Computed values

Compound, Case, Theory, Remark, Result
reaction Co(acac)2(g) + 2 SiH3N(CH3)2(g) → CoSi2(s) + 4 C2H2(g) + 2 HCN(g) + 4 CO(g) + 11 H2(g), acac: acetylacetonate, rev-vdW-DF2, "this method missed its lab check, putting depositions too far uphill", ZPE-uncorrected reaction energy (electronic energies only) 19.02 eV; ΔG at 200 °C with each gas at 1 bar 4.58 eV; ΔG at 300 °C with each gas at 1 bar 2.11 eV; ΔG at 400 °C with each gas at 1 bar -0.38 eV
"amorphous SiO2 with a methylated surface, used as a model of SiOCH, having 2.8 Si-CH3 and 1.4 OH per square nanometer", "reaction Mo(C6H6)2 → Mo(C6H6)* + C6H6, lateral cell area 1.45 nm², under 10 Pa of gas", transition-state theory on ωB97M-V//r²SCAN+rVV10, "r2SCAN+rVV10 missed its lab check on sticking probabilities; a lower path may exist; an upper limit; from a constrained structure, not a true saddle; one patch of a glass that a learned potential made; the slab may have a lower form; with estimated vibrations", base-10 logarithm of the unimolecular rate constant from the adsorbed state in s⁻¹ at 250 °C -2.4
gas-phase dissociation PMe2(NHtBu)⁺ → PMe(NHtBu)⁺ + CH3, -, ωB97M-V//ωB97X-D3(BJ), not checked against measurements, 0 K dissociation energy 1.84 eV
the gas-phase reaction Al(NiPr2)3 → AlH(NiPr2)2 + iPrN=CMe2, -, r²SCAN-D4//PBE0-D3(BJ), not checked against measurements; the saddle lies below the separated products, Δ‡H at 298 K (one step) 120.3 kJ/mol
bare Ta(110) surface, "ordered monolayer of the thiol C8H18S (R-SH → RS* + ½ H2, R = octyl), 3.72 × 10¹⁴ molecules/cm², 2 per cell", rev-vdW-DF2, this kind of calculation missed its lab check; such changes were mostly too negative, work-function modification Δϕ due to the coating -2.13 eV
amorphous Ga2O3, "O atom (neighbours Ga at 1.83 Å (which has 4 O), Ga at 1.84 Å (4 O), Ga at 1.86 Å (4 O); 2.45 Å from the defect) at an O vacancy holding one H (charge +1; as H on metal; the missing O was bonded to 3 Ga; nearest metals Ga at 1.8 Å, Ga at 1.8 Å, Ga at 2.6 Å, Ga at 3.1 Å and Ga at 3.4 Å)", HSE06 ΔSCF on r²SCAN geometries, "not checked against measurements; a learned potential made the glass; without the cell's charged background, about 0.2 eV higher per unit of positive charge", "O 1s chemical shift in binding energy, referenced to the average of all O sites in the defect-free film 0.67 eV"
"tetragonal (P42/nmc) ZrO2 co-doped with Al on 6.25% and Si on 3.12% of the cation sites, with compensating vacancies on 1.56% of the O sites", "zero pressure, one Zr29Al2SiO63 SQS", r²SCAN+rVV10, "the tetragonal cell is distorted, and is tetragonal only on average; the cell is held, and may deform if free", "Z*(Al), mean 3.12 e; Z*(Zr), mean 5.36 e; Z*(Si), mean 3.89 e; Z*(O), mean -2.63 e"
"Ge:N (Fd-3m, [N] = 8.1×10²⁰ cm⁻³, 1.85% of Ge sites)", "neutral dopants arranged periodically, fixed undoped r2SCAN cell, without spin-orbit interaction, E_c evaluated at L", HSE06 on r²SCAN geometries, not checked against measurements; its carriers are neither clearly free nor bound, computed mean in-gap impurity-band position ⟨E_IB⟩ − E_VBM 0.32 eV; computed lower edge of the in-gap impurity band relative to the VBM -0.11 eV; computed energy above the VBM of the top of the impurity band in the bandgap 0.77 eV; filling fraction of the dopant-induced band in the gap 51 %; in-gap IB weight on N 10 %; percentage of the dopant-induced band in the gap residing on the atoms next to nitrogen 31 %
monoclinic hafnium(IV) oxide, "hafnium-site osmium, spin-polarized, total moment 1 μB at charge state -3 and 0 μB at charge state -4, not the lowest-energy structure but a metastable one at charge state -3", DD-r²SCAN + one-dimensional multiphonon theory with HSE06 coupling, "one charge is never the lowest (negative U); the repulsion is overstated; such values missed their lab check badly, and real capture can be far faster", "direct nonradiative multiphonon electron capture cross section at T = 300 K, initial charge state -3 6.1e-22 cm²"
"(Mg, Ti)-codoped w-AlN with Mg on 8.33% and Ti on 8.33% of cation sites", "(0001) film, in-plane biaxial strain +3%, a single quasi-random Al40Mg4Ti4N48 configuration", DFT (LDA), the same calculation in r2SCAN+rVV10 missed its lab check, kt² 28.5 %
Si(111) surface covered with adsorbed bromine, "reaction H2(g) + Br* → H* + HBr(g) (exchange with a surface group; the two bonds swap partners) at a surface Si atom, slab model with a 1.15 nm² lateral cell", r²SCAN+rVV10, -, d(H–Si) at the TS (bond formed) 1.65 angstrom; d(H–Br) at the TS (bond formed) 1.71 angstrom; transition-state interatomic distance of the H–H bond broken in the reaction 0.96 angstrom; d(Si–Br) at the TS (bond cleaved) 2.80 angstrom; lower bound on the size of the imaginary frequency along the reaction coordinate at the TS 710 1/cm
"nickel-doped Hf0.5Zr0.5O2 in the polar Pca2_1 phase, Ni on 6.25% of cation sites with compensating V_O on 3.12% of O sites", "zero stress, one Hf15Zr15Ni2O62 SQS supercell, coherent switching path through the t-phase", DFT (LDA), not checked against measurements; the tetragonal structure is distorted, "switching barrier E_b 44.2 meV per formula unit; energy of the polarization-reversed state with respect to the starting state, for a fixed dopant arrangement 11.4 meV per formula unit"